DFT results

Q: What does r2SCAN+rVV10 give for a single Sn adatom at a triangular-microfacet step edge (B step) on the (111) face of Ir (remark: the program warned about an electronic state)?
A: The adatom energy at the step bottom relative to the terrace is -0.792 eV.